Computed values

Calculations on tetragonal PdTa2 [P4/nmm] with vdW-DF-cx yield a calculated band gap of 0.0 eV.
Calculations on rhombohedral KFrBr2 [R-3m] (with the lattice vectors of FrKI2) with HSE06 yield a calculated band gap of 4.7 eV.